Calculated properties

Compound & Symmetry & Theory & Reflectance (450 nm) [%] & Reflectance (550 nm) [%] & Reflectance (633 nm) [%] & Reflectance (650 nm) [%] \\
\hline
HfZnIn2 & P4/mmm & r2SCAN & 61 & 59 & 57 & 57 \\
Au2AlBi & R-3m & r2SCAN & 68 & 74 & 71 & 72 \\
ErNi3Al9 & R32 & r2SCAN & 56 & 51 & 50 & 50 \\
Sc6SiBi2 & P-62m & r2SCAN & 41 & 39 & 45 & 47 \\
PaOBrCl & R3m & r2SCAN+rVV10 & 15 & 12 & 9 & 8 \\
Sc4CoRh3 & P4/mmm & r2SCAN & 36 & 41 & 52 & 54 \\
Y2PdAu3 & Pmm2 & r2SCAN & 38 & 46 & 52 & 53 \\
CaLa8Co2 & C2/m & r2SCAN & 57 & 61 & 61 & 61 \\
CaLaMg2Sn2 & P-3m1 & r2SCAN & 50 & 48 & 48 & 48 \\
Ca3Pt8Ga & R3m & r2SCAN & 56 & 58 & 55 & 55 \\
Pd2PtSn & P4/mmm & r2SCAN & 63 & 67 & 67 & 67 \\
Ca9In4H & I4/m & r2SCAN & 49 & 54 & 59 & 59 \\
BaIn4Ga2 & Cmmm & r2SCAN & 73 & 72 & 73 & 73 \\
Pd12Cu3Sn & P4/mmm & r2SCAN & 61 & 64 & 67 & 68 \\
Sc4Ru5Ga & P4/mmm & r2SCAN & 43 & 38 & 39 & 42 \\
Sc3Zr & P-6m2 & r2SCAN & 59 & 55 & 55 & 54 \\
Th2CoB10 & Pbam & r2SCAN & 37 & 36 & 37 & 38 \\
PdCu4 & P4_2/m & r2SCAN & 58 & 63 & 68 & 68 \\
Nb4AuSnC2 & P-6m2 & r2SCAN & 50 & 48 & 53 & 55 \\
TaNb4C5 & Immm & r2SCAN & 33 & 43 & 51 & 53 \\
CuAuAl & I4mm & r2SCAN & 54 & 59 & 69 & 69 \\
Ta2PtSe6 & C2/m & r2SCAN+rVV10 & 35 & 34 & 34 & 34 \\
Mo3Rh5 & Amm2 & r2SCAN & 67 & 66 & 66 & 66 \\
AgAu4Sn & C2/m & r2SCAN & 67 & 75 & 77 & 78 \\